{"compound": "substitutional F on the O site in amorphous Ga-Zn-O (Ga:Zn = 1:1)", "method": "hybrid DFT (HSE06)", "remark": "a learned potential made the glass; not checked against measurements; a lower hop is often missed; one hop doesn't show how mobile it is", "standard deviation over sites of the lowest single-hop barrier for F migration, charge +1 [eV]": 0.44}
{"compound": "monoclinic ZrO2", "space_group": "P2_1/c", "system": "lanthanum at the zirconium position paired with nitrogen at the oxygen position (La(Zr)–N(O)), q = +1, S = 1/2, 3-fold coordinated O site with a mean Zr–O distance of 2.09 Å, approximate C1 symmetry", "method": "DD-PBE0 on HSE06 geometries", "total spin population on the La atoms [electrons]": 0.00, "total spin population on the N atoms [electrons]": 0.76, "total spin population on the O atoms [electrons]": 0.23, "total spin population on the Zr atoms [electrons]": 0.01}
{"compound": "gas-phase ion-pair formation e⁻ + MnCp(CO)(NH3) → MnCp(CO)⁻ + NH3⁺ + e⁻", "method": "ωB97M-V//ωB97X-D3(BJ)", "remark": "not checked against measurements; a ground state's spin is unsure; spin-contaminated", "thermochemical threshold at 0 K [eV]": 10.15}
{"compound": "reaction Ir(cod)Cp(g) + 69/2 O3(g) → Ir(s) + 13 CO2(g) + 69/2 O2(g) + 17/2 H2O(g)", "system": "cod: 1,5-cyclooctadiene", "method": "ωB97M(2) with measured sublimation enthalpies", "remark": "the same calculation in ωB97M-V missed its lab check", "enthalpy of reaction at 298 K [eV]": -138.35}
{"compound": "4H-SiC", "space_group": "P6_3mc", "system": "boron at the carbon position paired with chlorine at the carbon position (B(C)–Cl(C)), 4H host, one h and one k site of the C sublattice, +1 charge state, spin-1/2, near-Cs symmetry", "method": "PBEsol on HSE06 geometries", "total spin population on the B atoms [electrons]": 0.00, "total spin population on the C atoms [electrons]": 0.31, "total spin population on the Cl atoms [electrons]": 0.02, "total spin population on the Si atoms [electrons]": 0.67}
{"compound": "alpha-Ti", "space_group": "P63/mmc", "system": "Ni migration by the vacancy mechanism, path: the lowest for long-range travel within one plane, on Ti's site, paired with a vacancy of Ti", "method": "DFT (r2SCAN)", "remark": "a rival form or path lies close; the same calculation in PBEsol missed its lab check", "ΔP_min, lowest principal value of the transition-state elastic dipole tensor less the orientational average of the ground-state one (P > 0 for expansion) [eV]": -1.7, "ΔP2 (ΔP1 ≤ ΔP2 ≤ ΔP3), principal values of the saddle-point elastic dipole minus the orientation-averaged ground-state dipole, positive = expansive [eV]": 0.3, "maximum eigenvalue of the elastic dipole difference P_saddle − ⟨Pgs⟩, with ⟨ ⟩ the average over orientations (positive = expansive) [eV]": 3.9}
{"compound": "BBr2CH3 + Al(CH3)3 → BBr(CH3)2 + Al(CH3)2Br (gas-phase ligand exchange)", "method": "ωB97M-V//ωB97X-D3(BJ)", "remark": "not checked against measurements", "enthalpy barrier at 298 K with respect to the free reactants on the singlet potential energy surface [kJ/mol]": -11.0}
{"compound": "polar orthorhombic (Pca21) Hf0.5Zr0.5O2 with Sr on 3.12% of the cation sites and compensating vacancies on 1.56% of the O sites", "system": "clamped to the polar phase's (001) plane at -3% biaxial strain, in its own lowest orientation, one quasi-random Zr16Hf15SrO63 cell", "method": "r2SCAN+rVV10", "remark": "not checked against measurements", "relative energy with respect to the ferroelectric Pca2_1 film [meV per formula unit]": -61.8}
{"compound": "bare W(110)", "system": "C atom (bonded to 3 H and N; one of 8 alike) of intact adsorbed Ti(NMe2)4, coverage 0.88 per nm²", "method": "r2SCAN+rVV10", "remark": "at best metastable, as a reacted form is lower", "minimum C–H bond length [Å]": 1.09, "longest C-H bond distance [Å]": 1.10, "internuclear distance of the carbon-nitrogen bond [Å]": 1.45, "height above the topmost non-hydrogen atom of the adsorbate-free surface [Å]": 5.2}
{"compound": "anatase TiO2", "space_group": "I4_1/amd", "system": "magnesium at the titanium position paired with hydrogen in an interstitial position (Mg(Ti)–H(i)), charge 0, spin 1/2, about Cs symmetry, nucleus: H with 1 O at 0.97 Å, part of the defect, 4.58 Å from the atom with the most spin", "method": "PBEsol on HSE06 geometries", "remark": "this charge is never the stable one", "isotropic hyperfine constant a of the ¹H nucleus [MHz]": -0.01, "¹H anisotropic hyperfine constant b (A∥ = a + 2b) [MHz]": 0.61, "local spin population from Voronoi analysis [electrons]": 0.000}
{"compound": "TiGe2(001) slab", "space_group": "Fddd", "system": "C54 structure, axes b < a < c, 17.5 Å slab, cut between atomic planes 2.19 Å apart, with Ti and Ge outermost on both sides, reconstructed in a cell of 5.04 × 8.63 Å, for the Ge atom 0.24 Å below the outermost atom", "method": "DFT (r2SCAN)", "remark": "the slab may have begun to change phase, so it may depend on the thickness", "Bader charge [e]": -0.34, "minimum Ge-Ge distance [Å]": 2.542}
{"compound": "amorphous form of Ga2O3", "system": "Ga atom (bonded to 5 O; 2.43 Å from the defect) at an O vacancy holding one H (charge +1; as H on metal; the missing O was bonded to 3 Ga; nearest metals Ga at 1.8 Å, Ga at 2.1 Å, Ga at 2.4 Å, Ga at 3.2 Å and Ga at 3.5 Å)", "method": "DFT (r2SCAN)", "remark": "not checked against measurements; a learned potential made the glass; without the cell's charged background, about 0.2 eV higher per unit of positive charge; with the core hole its sign may differ", "Ga 1s binding energy shift without final-state effects, relative to the Ga average in the defect-free film [eV]": 0.62, "initial-state contribution to the Ga 1s binding energy shift, referenced to the same atom with no defect present [eV]": 0.20}